Simulation summary

FeMoNb₂ (P4/mmm, no. 123)
functional: DFT-r2SCAN
mean Bader basin volume (Nb): 15.1 Å³
mean Bader basin volume (Mo): 17.8 Å³
mean Bader basin volume (Fe): 15.2 Å³

AlPd₆Ti₅ (Immm, no. 71)
functional: DFT-r2SCAN
mean Bader basin volume (Ti): 10.7 Å³
mean Bader basin volume (Pd): 20.5 Å³
mean Bader basin volume (Al): 7.2 Å³

Ba6Sb3P (P21/c)
functional: r2SCAN+rVV10
mean Bader basin volume (Ba): 34.5 Å³
mean Bader basin volume (Sb): 65.7 Å³
mean Bader basin volume (P): 45.4 Å³

C₁₄H₁₁NO₃S (P-1, no. 2)
functional: r2SCAN+rVV10
mean Bader basin volume (C): 9.6 Å³
mean Bader basin volume (H): 5.7 Å³
mean Bader basin volume (O): 17.1 Å³
mean Bader basin volume (N): 14.3 Å³
mean Bader basin volume (S): 26.9 Å³

K3InF6 (P21/c)
functional: DFT-r2SCAN
mean Bader basin volume (K): 19.8 Å³
mean Bader basin volume (In): 11.2 Å³
mean Bader basin volume (F): 17.5 Å³

CaGaIn₅ (P4/mmm, no. 123)
functional: DFT-r2SCAN
mean Bader basin volume (Ca): 14.8 Å³
mean Bader basin volume (In): 29.0 Å³
mean Bader basin volume (Ga): 20.9 Å³

BaAu4Ga (C2/m)
functional: DFT-r2SCAN
mean Bader basin volume (Ba): 25.3 Å³
mean Bader basin volume (Au): 23.6 Å³
mean Bader basin volume (Ga): 15.2 Å³

TiNbNiAu (P4mm)
functional: DFT-r2SCAN
mean Bader basin volume (Ti): 10.6 Å³
mean Bader basin volume (Nb): 16.9 Å³
mean Bader basin volume (Ni): 13.6 Å³
mean Bader basin volume (Au): 20.9 Å³

C₉H₁₂N₄O₂S (C2/m, no. 12)
functional: r2SCAN+rVV10
mean Bader basin volume (C): 8.1 Å³
mean Bader basin volume (H): 6.0 Å³
mean Bader basin volume (O): 16.2 Å³
mean Bader basin volume (N): 14.1 Å³
mean Bader basin volume (S): 32.1 Å³

Cs2Ag2ZrTe4 (C222)
functional: r2SCAN+rVV10
mean Bader basin volume (Cs): 39.0 Å³
mean Bader basin volume (Ag): 24.6 Å³
mean Bader basin volume (Zr): 16.8 Å³
mean Bader basin volume (Te): 45.5 Å³

C₁₈H₁₃Br₂Cl (C2, no. 5)
functional: r2SCAN+rVV10
mean Bader basin volume (C): 10.5 Å³
mean Bader basin volume (H): 6.7 Å³
mean Bader basin volume (Br): 36.8 Å³
mean Bader basin volume (Cl): 32.0 Å³

half-Heusler DyPtSb
functional: DFT-r2SCAN
mean Bader basin volume (Dy): 16.6 Å³
mean Bader basin volume (Pt): 26.0 Å³
mean Bader basin volume (Sb): 28.3 Å³

FeMn₂ (P-62m, no. 189)
functional: DFT-r2SCAN
mean Bader basin volume (Mn): 13.5 Å³
mean Bader basin volume (Fe): 14.8 Å³

Ag₈GaIn₂ (C2/m, no. 12)
functional: DFT-r2SCAN
mean Bader basin volume (Ag): 18.1 Å³
mean Bader basin volume (In): 18.9 Å³
mean Bader basin volume (Ga): 16.0 Å³

Nb3Se4 (C2/m)
functional: DFT-r2SCAN
mean Bader basin volume (Nb): 14.8 Å³
mean Bader basin volume (Se): 24.7 Å³

Gd2CoSiI2 (P3m1)
functional: r2SCAN+rVV10
mean Bader basin volume (Gd): 18.1 Å³
mean Bader basin volume (Co): 18.9 Å³
mean Bader basin volume (Si): 21.1 Å³
mean Bader basin volume (I): 43.2 Å³

monoclinic Na₃O₁₂P₃Sc₂ (Cc, no. 9)
functional: DFT-r2SCAN
mean Bader basin volume (Na): 8.9 Å³
mean Bader basin volume (Sc): 8.3 Å³
mean Bader basin volume (P): 2.8 Å³
mean Bader basin volume (O): 16.7 Å³

GaIr₄Nb₅ (P4/mmm, no. 123)
functional: DFT-r2SCAN
mean Bader basin volume (Nb): 13.3 Å³
mean Bader basin volume (Ir): 19.0 Å³
mean Bader basin volume (Ga): 17.3 Å³

TeTiZr (Pnma, no. 62)
functional: DFT-r2SCAN
mean Bader basin volume (Zr): 17.8 Å³
mean Bader basin volume (Ti): 13.8 Å³
mean Bader basin volume (Te): 29.2 Å³

TiNb2Ge (Cmcm)
functional: DFT-r2SCAN
mean Bader basin volume (Ti): 11.8 Å³
mean Bader basin volume (Nb): 17.1 Å³
mean Bader basin volume (Ge): 23.1 Å³

Ni₃Si₂ (Cmcm, no. 63)
functional: DFT-r2SCAN
mean Bader basin volume (Ni): 11.1 Å³
mean Bader basin volume (Si): 11.1 Å³

Cs₂Cu₂Se₄Ti (P4₂/mcm, no. 132)
functional: r2SCAN+rVV10
mean Bader basin volume (Cs): 34.7 Å³
mean Bader basin volume (Cu): 15.3 Å³
mean Bader basin volume (Ti): 10.5 Å³
mean Bader basin volume (Se): 32.8 Å³

Ba2NbSbO6 (Pmmn)
functional: DFT-r2SCAN
mean Bader basin volume (Ba): 24.4 Å³
mean Bader basin volume (Nb): 9.2 Å³
mean Bader basin volume (Sb): 17.0 Å³
mean Bader basin volume (O): 14.5 Å³

InIrMg₂ (I-4m2, no. 119)
functional: DFT-r2SCAN
mean Bader basin volume (Mg): 5.8 Å³
mean Bader basin volume (Ir): 33.6 Å³
mean Bader basin volume (In): 24.1 Å³

Ba₃PPt (P2₁/c, no. 14)
functional: r2SCAN+rVV10
mean Bader basin volume (Ba): 30.7 Å³
mean Bader basin volume (Pt): 39.3 Å³
mean Bader basin volume (P): 40.0 Å³

CsCl-type CuY
functional: DFT-r2SCAN
mean Bader basin volume (Y): 16.7 Å³
mean Bader basin volume (Cu): 24.8 Å³

Ge₃MnY₂ (Pmm2, no. 25)
functional: DFT-r2SCAN
mean Bader basin volume (Y): 16.6 Å³
mean Bader basin volume (Mn): 18.8 Å³
mean Bader basin volume (Ge): 24.5 Å³

BiCo₆La₁₂ (Im-3, no. 204)
functional: DFT-r2SCAN
mean Bader basin volume (La): 28.5 Å³
mean Bader basin volume (Co): 22.8 Å³
mean Bader basin volume (Bi): 50.2 Å³

K₂O₁₅Si₆U (C2/c, no. 15)
functional: r2SCAN+U
mean Bader basin volume (K): 20.3 Å³
mean Bader basin volume (U): 17.3 Å³
mean Bader basin volume (Si): 2.8 Å³
mean Bader basin volume (O): 17.7 Å³

OSiZr₃ (Cmcm, no. 63)
functional: DFT-r2SCAN
mean Bader basin volume (Zr): 16.0 Å³
mean Bader basin volume (Si): 23.6 Å³
mean Bader basin volume (O): 11.0 Å³

AsCaGa (Pnma, no. 62)
functional: DFT-r2SCAN
mean Bader basin volume (Ca): 14.5 Å³
mean Bader basin volume (Ga): 20.7 Å³
mean Bader basin volume (As): 35.0 Å³

C₁₄H₁₈F₂N₆O₆ (P-1, no. 2)
functional: r2SCAN+rVV10
mean Bader basin volume (C): 7.1 Å³
mean Bader basin volume (H): 4.5 Å³
mean Bader basin volume (O): 16.6 Å³
mean Bader basin volume (N): 14.4 Å³
mean Bader basin volume (F): 15.2 Å³